Calculated properties

[DFT-r2SCAN] SrPd in #63: E_f = -0.61 eV/atom
[DFT-r2SCAN] Ag2Hg2SiTeSe2S2 in #5: E_f = -0.31 eV/atom